First-principles data

r²SCAN+rVV10 run on clean MgO(100), surface Mg atom (bonded to 5 O, and to Cl of the adsorbate; 0.2 Å above the adsorbate-free surface's top heavy atom) beside reacted HCl (split into Cl (on Mg) and H (on O)), adsorbed at an areal density of 0.71/nm² (remark: other products may be lower) finished: minimum Mg–O bond length = 2.01 Å, d_max(Mg–O) = 2.35 Å, Mg(surface)-Cl(adsorbate) bond distance = 2.48 Å